With HSE06 hybrid DFT, we obtain for tetragonal CsNa3Li12Ge4O16 in #87 a theoretical minimum vertical gap between the valence and conduction bands of 5.85 eV.